Calculated properties

According to SevenNet-0 (machine-learned potential), Pt substituting for Co in MnCoPdNi (space group P42/mmc) (1 in 8) has a substitution energy of -0.92 eV.

According to DFT-LDA, Na4NiPtSe4 (space group Cm) (remark: doubtful: the gap is so narrow that the bands may be inverted) has a mean electron effective mass of 0.63 m_e.

According to HSE06 hybrid DFT, the (001) surface of V4SbSe8 (space group F-43m) (15.3 Å film) has a net magnetic moment of 0.60 μB/atom.

At the PBEsol+D3(BJ) level, LaYbH2O4 (space group Pm) (remark: doubtful: a missing or small moment may come from starting with too little spin, or none) shows a theoretical band gap of 0.00 eV.

According to r2SCAN meta-GGA, RhZn2Ga (space group P21/m) has a shortest distance between two atoms of 2.424 Å.

At the PET-MAD-S 1.6 (machine-learned potential) level, Ca4Au5In (space group P4/mmm) (remark: without LO-TO splitting) shows a highest zone-center phonon frequency of 210 cm-1.

At the r2SCAN meta-GGA level, substitutional Si on the Al site in MnAl (space group Pm-3m) (1 in 16) shows a density of states within about 0.4 eV of the Fermi level of 0.532 states/eV per atom, a spin polarisation near the Fermi level of -39.76 %, a net spin moment of the cell of 51.27 μB and a largest spin moment on one atom of 3.344 μB.

At the DFT-LDA level, substitutional Zr on the Y site in Mg3Y3Ir2Zn (space group P31m) (1 in 9) (remark: doubtful: it includes the strain energy of another functional's geometry) shows a substitution energy of 0.39 eV.